Compound & Space group & System & Theory & Remark & Result & experiment \\
\hline
TaNb$_{2}$C$_{3}$ & Immm & - & PET-OMat-S (machine-learned potential) & - & G$_{Hill}$ 167.1 GPa; VRH Young's modulus 421.5 GPa & - \\
germanium selenide & Pnma & on the lattice of GeS & r²SCAN+rVV10 & - & G$_{Hill}$ 31.35 GPa; VRH Young's modulus 78.40 GPa; Poisson's ratio ν$_{H}$ in the Hill approximation 0.251 & - \\
In$_{2}$GeSiO$_{7}$ & Cm & - & SevenNet-l3i5 (machine-learned potential) & - & G$_{Hill}$ 50.49 GPa; VRH Young's modulus 134.4 GPa; Poisson's ratio ν$_{H}$ in the Hill approximation 0.331; longitudinal wave velocity of the polycrystalline aggregate 6.213 km/s; transverse wave speed c$_{T}$ in a polycrystalline solid 3.124 km/s; Debye temperature from elastic constants 444.7 K & - \\
LaSi$_{2}$TaO$_{8}$ & I$\bar{4}$m2 & - & SevenNet-l3i5 (machine-learned potential) & - & G$_{Hill}$ 61.39 GPa; VRH Young's modulus 164.6 GPa; c$_{11}$ 302.9 GPa; c$_{12}$ 50.00 GPa; c$_{13}$ 118.6 GPa; c$_{33}$ 407.9 GPa & - \\
HfSn$_{2}$SiO$_{8}$ & Cmm2 & - & SevenNet-l3i5+D3(BJ) (machine-learned potential) & - & G$_{Hill}$ 106.5 GPa; VRH Young's modulus 274.4 GPa; Poisson's ratio ν$_{H}$ in the Hill approximation 0.288; longitudinal wave velocity of the polycrystalline aggregate 7.129 km/s; transverse wave speed c$_{T}$ in a polycrystalline solid 3.887 km/s; Debye temperature from elastic constants 576.4 K & - \\
HfWSiGeO8 & Imm2 & - & SevenNet-0 (machine-learned potential) & - & G$_{Hill}$ 86.62 GPa; VRH Young's modulus 230.8 GPa; Poisson's ratio ν$_{H}$ in the Hill approximation 0.333; longitudinal wave velocity of the polycrystalline aggregate 6.693 km/s; transverse wave speed c$_{T}$ in a polycrystalline solid 3.352 km/s; Debye temperature from elastic constants 509.5 K & - \\
germanium monosulfide & R3m & - & RPBE & doubtful: it relaxed to a cell whose proportions differ from the given one's by over 8% & G$_{Hill}$ 14.43 GPa; VRH Young's modulus 35.12 GPa; c$_{11}$ 80.79 GPa; c$_{12}$ 26.58 GPa; c$_{13}$ 17.75 GPa & - \\
ScYBiAlO$_{6}$ & R3 & - & SevenNet-l3i5 (machine-learned potential) & - & G$_{Hill}$ 58.68 GPa; VRH Young's modulus 154.8 GPa; c$_{11}$ 259.9 GPa; c$_{12}$ 138.7 GPa; c$_{13}$ 90.39 GPa; c$_{33}$ 172.9 GPa & - \\
Hg$_{2}$ZnS$_{3}$ & P3m1 & - & Stillinger-Weber (force field) & - & G$_{Hill}$ 27.35 GPa; VRH Young's modulus 73.80 GPa; c$_{11}$ 123.0 GPa; c$_{12}$ 62.02 GPa; c$_{13}$ 59.90 GPa; c$_{33}$ 125.8 GPa & - \\
YGaN2 & R-3m & - & PET-MAD-S 1.6 (machine-learned potential) & - & G$_{Hill}$ 60.12 GPa; VRH Young's modulus 162.7 GPa; c$_{11}$ 327.2 GPa; c$_{12}$ 138.6 GPa; c$_{13}$ 94.21 GPa; c$_{33}$ 351.1 GPa & - \\
ZrVF$_{6}$ & Fm$\bar{3}$m & - & PET-OMat-S (machine-learned potential) & - & G$_{Hill}$ 31.73 GPa; VRH Young's modulus 82.88 GPa; c$_{11}$ 195.9 GPa; c$_{12}$ 8.96 GPa; c$_{44}$ 12.21 GPa; Poisson's ratio ν$_{H}$ in the Hill approximation 0.306 & - \\
Ni$_{2}$InSb & Pmma & - & PET-OMat-S (machine-learned potential) & - & G$_{Hill}$ 37.68 GPa; VRH Young's modulus 100.8 GPa & - \\
Hg2SeTe & P-4m2 & - & PET-OMAD-S (machine-learned potential) & - & G$_{Hill}$ 12.46 GPa; VRH Young's modulus 34.23 GPa; c$_{11}$ 69.54 GPa; c$_{12}$ 26.58 GPa; c$_{13}$ 39.87 GPa; c$_{33}$ 54.14 GPa & - \\
Co$_{3}$Cu$_{3}$Al$_{2}$ & Fmmm & - & MACE-MPA-0 (machine-learned potential) & - & G$_{Hill}$ 66.86 GPa; VRH Young's modulus 174.9 GPa & - \\
FeAu$_{7}$ & I4/mmm & - & PET-OMat-S (machine-learned potential) & - & G$_{Hill}$ 13.99 GPa; VRH Young's modulus 40.58 GPa; Poisson's ratio ν$_{H}$ in the Hill approximation 0.450; longitudinal wave velocity of the polycrystalline aggregate 3.006 km/s; transverse wave speed c$_{T}$ in a polycrystalline solid 0.905 km/s; Debye temperature from elastic constants 118.4 K & - \\
TiZn & Pm-3m & on the lattice of MnZn & LDA & - & G$_{Hill}$ 89.89 GPa; VRH Young's modulus 243.2 GPa; c$_{11}$ 317.5 GPa; c$_{12}$ 253.7 GPa; c$_{44}$ 174.2 GPa; Poisson's ratio ν$_{H}$ in the Hill approximation 0.353 & - \\
L10 NiPt & P4/mmm & - & PET-OMat-S (machine-learned potential) & - & G$_{Hill}$ 84.89 GPa; VRH Young's modulus 224.6 GPa; c$_{11}$ 347.3 GPa; c$_{12}$ 141.0 GPa; c$_{13}$ 170.8 GPa; c$_{33}$ 257.1 GPa & - \\
ordered Hg$_{0.5}$Mg$_{0.5}$Te & R3m & - & r²SCAN & - & G$_{Hill}$ 13.53 GPa; VRH Young's modulus 36.34 GPa; c$_{11}$ 62.05 GPa; c$_{12}$ 30.51 GPa; c$_{13}$ 25.20 GPa & - \\
In$_{3}$P$_{2}$As & C222$_{1}$ & - & PET-OMat-S (machine-learned potential) & - & G$_{Hill}$ 29.76 GPa; VRH Young's modulus 75.42 GPa; highest phonon frequency at q = 0 for the cell used in the calculation 306.1 cm^-1; energy relative to the ordered C222 structure -1.064 meV atom⁻¹; Poisson's ratio ν$_{H}$ in the Hill approximation 0.267; empirically predicted hardness H$_{V}$ 4.493 GPa & - \\
L21 TaCo$_{2}$Sn & - & - & r²SCAN & doubtful: the cell is unstable against strain in DFT & G$_{Hill}$ 95.31 GPa; VRH Young's modulus 247.1 GPa; c$_{11}$ 300.1 GPa; c$_{12}$ 153.0 GPa; c$_{44}$ 113.3 GPa; Poisson's ratio ν$_{H}$ in the Hill approximation 0.296 & - \\
MgZnGa4O8 & F-43m & - & MACE-MPA-0 (machine-learned potential) & - & G$_{Hill}$ 72.30 GPa; VRH Young's modulus 189.1 GPa; c$_{11}$ 222.2 GPa; c$_{12}$ 134.2 GPa; c$_{44}$ 100.8 GPa; Poisson's ratio ν$_{H}$ in the Hill approximation 0.307 & - \\
rock-salt CdTe & Fm-3m & on the lattice of HgTe & PET-OMAD-S (machine-learned potential) & - & G$_{Hill}$ 20.37 GPa; VRH Young's modulus 53.48 GPa; c$_{11}$ 101.1 GPa; c$_{12}$ 20.98 GPa; c$_{44}$ 12.48 GPa; Poisson's ratio ν$_{H}$ in the Hill approximation 0.313 & unstrained CdTe (F-43m): shear modulus = 13.9 GPa (polycrystal), Poisson's ratio = 0.4; unstrained CdTe (zincblende, F-43m): Young's modulus = 37 GPa \\
K$_{2}$TaSbO$_{6}$ & Fm$\bar{3}$m & - & MACE-MPA-0 (machine-learned potential) & - & G$_{Hill}$ 111.0 GPa; VRH Young's modulus 267.5 GPa; c$_{11}$ 328.9 GPa; c$_{12}$ 62.58 GPa; c$_{44}$ 98.24 GPa; Poisson's ratio ν$_{H}$ in the Hill approximation 0.205 & - \\
ordered Na$_{0.75}$Li$_{0.25}$Br & P$\bar{4}$3m & - & vdW-DF & - & G$_{Hill}$ 3.89 GPa; VRH Young's modulus 10.75 GPa; c$_{11}$ 17.59 GPa; c$_{12}$ 13.89 GPa; c$_{44}$ 6.36 GPa & - \\